Calculations on WAlGe (F222) with r²SCAN yield a modulus of the germanium nuclear quadrupole coupling e²Qq/h of 33.3 MHz and a highest nuclear quadrupole resonance frequency of germanium of 5.24 MHz.
Calculations on F1 In1 Na2 O2 (Pmmn) with r2SCAN shifted to the HSE06 gap yield a photon energy hν at the 1 per micron onset of direct absorption of 4.21 eV, a computed optical absorption onset relative to Eg of 0.61 eV, a photon energy hν at the 10 per micron onset of direct absorption of 4.56 eV, a direct contribution to the absorption coefficient at 589 nm of 0.00 per μm and a η_max of an ideal 0.5 μm thick solar cell (direct transitions only) of 0.0 %.
With r2SCAN+rVV10, we obtain for BaRhIrSb2 (I-4m2) an Im ε_inter at ħω = 0.5 eV of 26, an Im ε_inter at ħω = 0.75 eV of 22, an Im ε_inter at ħω = 1 eV of 20, an Im ε_inter at ħω = 1.25 eV of 19, an Im ε_inter at ħω = 1.5 eV of 15 and an Im ε_inter at ħω = 2 eV of 14.
With r2SCAN+rVV10, we obtain for rubidium tetrathiophosphate (Pnma) an energy above hull (E_hull) of 0.0 meV per atom, a cohesion energy of 3.50 eV atom⁻¹ and a density of 2.97 g/cc.